ordered SbGaS0.5Se2.5 [No. 164] (uniaxial strain ∥ [11-20]: -0.5%) was studied in HSE06+D3(BJ), where its average DOS within approximately ±0.2 eV of the Fermi level equals 0.094 states/eV per atom.